Q: What does LAK on r2SCAN geometries give for an O atom (bonded to 2 In and 1 Ga; 2.31 Å from the defect) at interstitial H (charge -1; as a hydroxyl; nearest metals Ga at 2.6 Å, In at 2.7 Å, In at 2.9 Å, In at 2.9 Å and Ga at 2.9 Å) in amorphous In-Ga-O with In:Ga = 1:1 (remark: such values missed their lab check; a learned potential made the glass; metals trap two of the electrons, and in HSE06 such forms are almost never as stable as charge +1)?
A: The ¹⁷O C_Q is 5.49 MHz.

Q: What does HSE06 give for the complex formed by silicon incorporated on the hafnium sublattice and tin incorporated on the hafnium sublattice (SiHf–SnHf) in m-hafnium dioxide (charge -1, spin 1/2, about C1 symmetry, nucleus: O with 3 Hf at 2.16 to 2.21 Å, 1 Sn at 2.28 Å and 1 O at 2.48 Å, 2.28 Å from the atom with the most spin) (remark: this charge is never the stable one)?
A: The principal component of A(¹⁷O) with the smallest absolute value is -103 MHz, the ¹⁷O principal hyperfine coupling constant (middle by magnitude) is -104 MHz, the ¹⁷O A-tensor eigenvalue of largest magnitude is -156 MHz and the core-polarisation term of the isotropic ¹⁷O HFCC is 13.0 MHz.

Q: What does r²SCAN give for a Ga atom (bonded to 4 O; 3.87 Å from the defect) at an O vacancy (charge +2; the missing O was bonded to 4 In; nearest metals In at 2.3 Å, In at 2.3 Å, In at 2.5 Å, In at 2.7 Å and Ga at 3.8 Å) in amorphous In-Ga oxide (In:Ga = 2:1) (remark: such values missed their lab check; a learned potential made the glass)?
A: The ⁷¹Ga quadrupolar coupling constant C_Q is -19.5 MHz and the quadrupolar asymmetry parameter ηQ is 0.55.

Q: What does r2SCAN ΔSCF on r2SCAN+rVV10 geometries give for a C atom (bonded to 3 H and C; one of 2 alike) of intact adsorbed iPrOH on uncovered, distorted (100) face of TaN in its cubic phase (0.65 nm⁻² coverage) (remark: not checked against measurements; the thin slab distorts; the surface is metastable, as it has a lower form; the slab is probably too thin, so it may be 0.4 eV off; the hole is probably overscreened in this small cell)?
A: The core-level C 1s binding-energy shift (relative to C bonded to 3 H and C in gaseous iPrOH, a mean over 2 such atoms, after adding the adsorbate-free surface's work function) is -1.01 eV and the final-state (screening) part of the C 1s shift (relative to C bonded to 3 H and C in gaseous iPrOH, a mean over 2 such atoms, after adding the adsorbate-free surface's work function) is -1.87 eV.

Task: estimate the rev-vdW-DF2 result for the reaction HCOOH* → HCO* + OH* on Rh(111) precovered with 1.9 (Cp) per nm² (1.57 nm² cell) (remark: this method missed its lab check on clean surfaces' barriers; any barrier to entering the layer is left out).
Answer: saddle-point energy with respect to the gaseous reactant -0.35 eV

Task: estimate the PBEsol ΔSCF on HSE06 geometries result for a Si atom (bonded to 3 O at 1.62 to 1.65 Å and 1 Si at 2.56 Å; 1.3 Å from the defect's centre; 1.7 Å into the amorphous SiO2 from the interface) at an O vacancy (charge 0; 2.2 Å into the amorphous SiO2 from the interface) in a stack of SiO2 on Si0.75Ge0.25(001) strained to Si (remark: atoms' shifts narrowly missed their lab check; one small model of the interface; the alloy is an ordered stand-in; the frozen core made Si's shifts 12% too large in test molecules; includes this model's interface dipole).
Answer: Si 2p binding energy shift referenced to the average in the interior of defect-free Si0.75Ge0.25 2.93 eV, initial-state (IS) core-level shift ΔEIS of Si 2p, with the mean binding energy inside the defect-free Si0.75Ge0.25 taken as zero 1.51 eV and Si 2p core-level shift due to final-state screening, measured from the interior average of the Si0.75Ge0.25 with the defect absent 1.42 eV

Q: What does rev-vdW-DF2 give for an ordered monolayer of the phosphonic acid C6H7O3P (R-PO(OH)2 → RPO3H* + ½ H2, R = phenyl) on bare CoSi2(111), ending in a Si-Co-Si trilayer (packing density 4.1 molecules/nm², 2 per supercell) (remark: a proton has passed between the heads, so the equation gives their average form; includes a rearrangement of the surface)?
A: The number of adsorbate–surface bonds averaged over the molecules is 2 per molecule and the average O(molecule)–Si(surface) bond distance is 1.82 Å.

Task: estimate the PW6B95-D3(BJ)//ωB97X-D3(BJ) result for the protolytic elimination of HCl from MoO2Cl2 + CH3CH2OH to form MoO2(CH3CH2O)Cl in the gas phase (remark: the same calculation in ωB97M-V missed its lab check on transition metals' reaction enthalpies).
Answer: 298 K reaction enthalpy 1.4 kJ/mol

Task: estimate the RPBE on r2SCAN geometries result for an interstitial manganese atom (Mn(i)) in trinickel silicide (Ni3Si) [Pm-3m, No. 221] (remark: not checked against measurements; it pushes an atom of Ni off its site).
Answer: dissolution energy of Mn, referenced to bulk Mn 3.28 eV

Task: estimate the PBEsol ΔSCF on r2SCAN geometries result for the complex formed by magnesium incorporated on the indium sublattice and titanium incorporated on the indium sublattice (MgIn–TiIn) in cubic indium sesquioxide (charge 0, on the In site with 6 O at 2.18 Å and the In site with 6 O at 2.13 to 2.23 Å, atom: O with 1 Ti at 2.06 Å, 2 In at 2.13 to 2.20 Å and 1 Mg at 2.15 Å, 2.1 Å from the defect) (remark: such values missed their lab check).
Answer: O 1s core-level shift (CLS) referenced to the ideal bulk crystal -0.24 eV

Q: What does PBE0-D3(BJ)/SMD//B3LYP-D4 give for cleavage of the Si–O bond in Si(CH3)(OH)2-OSi(OH)3, a molecular model of low-k organosilicate glass, by the H2PO4⁻ ion in water (with 3 extra explicit water molecules and 1 M etchant, via an associative route) (remark: this method missed its lab check)?
A: The Gibbs free energy barrier at 25 °C (largest rise from the reactants or any preceding minimum) is 86.5 kJ/mol and the lg(k/s⁻¹) per bond from Eyring theory at 25 °C and c(etchant) = 1 mol/L is -2.4.

Q: What does optB88-vdW//rev-vdW-DF2 give for the reaction cyclo[CCHCHCHCH]* → CHCHCHCCH* on Al-terminated NiAl(100) (remark: the same calculation in rev-vdW-DF2 missed its lab check)?
A: The forward barrier Ea,fwd, referenced to the adsorbed reactant is 1.41 eV.

Task: estimate the r2SCAN+rVV10 result for ZrO2 in the antipolar Pbca structure with a cation-site Ce doping level of 12.5% (in-plane lattice fixed to the polar phase's (111) plane at -2% biaxial strain, most stable orientation of this phase, one Zr28Ce4O64 special quasirandom structure) (remark: not checked against measurements).
Answer: shortest pseudocubic lattice parameter 5.064 Å, intermediate pseudocubic lattice parameter 5.110 Å and pseudocubic long-axis length 5.255 Å

Q: What does LAK on r2SCAN geometries give for an O atom (bonded to 4 Zn; to 5 Zn without the defect; 3.67 Å from the defect) at interstitial H (charge +1; as a hydroxyl; nearest metals Zn at 2.5 Å, Zn at 2.5 Å, Zn at 2.5 Å, Zn at 2.8 Å and Zn at 2.8 Å) in amorphous Ga-Zn oxide (Ga:Zn = 1:2) (remark: such values missed their lab check; a learned potential made the glass)?
A: The ¹⁷O C_Q is 2.52 MHz.

Task: estimate the PBEsol on HSE06 geometries result for the complex formed by titanium incorporated on the silicon sublattice and a carbon interstitial (Ti(Si)–C(i)) in 4H-carborundum (4H polytype, charge +1, spin 1/2, on the quasi-cubic site of Si, about Cs symmetry, nucleus: Si with 4 C at 1.84 to 1.89 Å, 3.26 Å from the atom with the most spin, mean of 2 alike) (remark: this charge is never the stable one; the isotropic part lacks core polarization).
Answer: isotropic hyperfine constant a(²⁹Si) -7.56 MHz and axial component b of the ²⁹Si hyperfine tensor (A∥ = a + 2b) -0.72 MHz

Task: estimate the HSE06 on r2SCAN geometries result for an O atom (bonded to 1 Ga and 2 Zn; 2.55 Å from the defect) at interstitial H (charge +1; as a hydroxyl; nearest metals In at 2.7 Å, In at 2.8 Å, Zn at 2.9 Å, Zn at 2.9 Å and Ga at 3.1 Å) in In-Ga-Zn oxide (amorphous, 1:1:2 metal atomic ratio) (remark: such values missed their lab check; a learned potential made the glass).
Answer: ¹⁷O C_Q 5.37 MHz

Q: What does HSE06-D3(BJ)//r2SCAN+rVV10 give for the reaction O-H* + WF6 → O-WF5* + HF (first ligand exchange) on hydroxylated bixbyite Y2O3(111), with 3.1 bridging OH per nm² (1.94 nm² cell) (remark: not checked against measurements; other bonds change too)?
A: The reaction energy ΔE, separated reactants → separated products is -2.46 eV, the product-complex energy relative to the separated reactants (products adsorbed, not yet desorbed) is -3.41 eV and the energy of desorption of the gaseous product is 0.95 eV.

Q: What does PBE0-D4//rev-vdW-DF2 give for the sublimation 1/2 Fe2(ptac)4(OEt)2(s) → FeC18F6H25O5(g) (1 formula unit per primitive cell of the P-1 molecular crystal) (remark: the same calculation in rev-vdW-DF2 missed its lab check on differences between like compounds)?
A: The electronic energy change on sublimation (no vibrational terms) is 155.7 kJ/mol and the sublimation enthalpy at 298 K from the static energy with a −2RT correction is 150.7 kJ/mol.

Q: What does HISS give for Au on Ti's site in tetragonal SrTiO3 [I4/mcm] (net spin 0 μB at charge -1 and 1 μB at charge -2) (remark: one charge is never the lowest (negative U); depends on the cell's size; may include a distortion of the host itself; such values missed their lab check)?
A: The vertical optical ionization energy, electron to the conduction band, initial charge state -2 is 2.50 eV and the vertical optical emission energy, defect to valence band, charge -2 before capture is 1.55 eV.

Task: estimate the rev-vdW-DF2 result for the band of the rock of CH3 bonded to C (the 3rd highest in wavenumber of 4 such; 2 modes per cell) at the reacting site after the step AlMe2(OiPr) → AlMe(OiPr)* + Me* on clean Ru(0001) surface (computational cell 1.0 nm² in area) (remark: not checked against measurements; the product may have lower forms).
Answer: absolute IR intensity A per cell (E-field perpendicular to the surface) 2.2 km/mol

Task: estimate the r²SCAN result for an O atom (bonded to 1 In, 1 Ga and 1 Zn at 1.85 to 2.01 Å) in In-Ga-Zn oxide (amorphous, 1:3:6 metal atomic ratio) (sample 7, generated by quenching, no defect introduced) (remark: such values missed their lab check; a learned potential made the glass).
Answer: ¹⁷O C_Q 5.07 MHz and quadrupolar asymmetry parameter ηQ 0.65

Task: estimate the r²SCAN result for P at the coincidence interface of Mo(110) with N-terminated WC-type TaN(0001) (one solute atom per 1.05 nm², matched at 15:14 surface cells, rotated by 0.4°, TaN strained by 1.4% and -0.7%) (remark: this method missed its lab check; an idealized interface, with no sites tried inside the TaN; the fracture surfaces are metastable).
Answer: free-surface minus interface segregation energy per solute atom (Rice-Wang, negative = embrittling), with the solute on the TaN fracture surface -0.91 eV and change in Griffith work of interfacial separation due to the solute, per unit area, solute on the TaN free surface after cleavage -0.14 J m⁻²

Task: estimate the PBEsol ΔSCF on r2SCAN+rVV10 geometries result for a surface Ta atom (bonded to 10 Ta, and to C of the adsorbate; level with the adsorbate-free surface's top heavy atom) beside reacted Pt(MeCp)Me3 (split into C8H13Pt (on Ta) and CH3 (on Ta)) on clean Ta(110) surface (0.81 nm⁻² coverage) (remark: its lab check passed, but had no case like this; other products may be lower).
Answer: Ta 4f7/2 binding energy (referenced to the Fermi level, calibrated to one measured line) 21.86 eV and EB(Ta 4f7/2) − EB(substrate Ta 4f7/2) 0.29 eV

Task: estimate the r2SCAN on HSE06 geometries result for the complex formed by yttrium incorporated on the aluminum sublattice and yttrium incorporated on the aluminum sublattice (YAl–YAl) in alpha-aluminium oxide [R-3c, No. 167] (charge +1, spin 1/2, about C1 symmetry, nucleus: Al with 6 O at 1.80 to 2.01 Å, 1.97 Å from the atom with the most spin).
Answer: ²⁷Al CQ 3.99 MHz and spin-up minus spin-down electron count in the atom's Voronoi cell -0.007 electrons